Computed values

crystal, space group, functional, computed smallest valence-to-conduction band separation at the same k-point [eV]
Ba2Ag2Te3, C2/m, r²SCAN+rVV10, 1.66